compound & symmetry & method & theoretical exciton binding energy included in the optical gap [eV] \\
\hline
Al3AsP2 & Cmc21 & the Wannier-Mott model (on r²SCAN's masses and permittivity) & 0.05 \\
YH2Cl & R-3m & the Wannier-Mott model (on r²SCAN's masses and permittivity) & 0.12 \\
Al2S3 & R-3c & the Wannier-Mott model (on r²SCAN's masses and permittivity) & 0.12 \\
chalcopyrite AgGaS2 & I-42d & the Wannier-Mott model (on r²SCAN's masses and permittivity) & 0.05 \\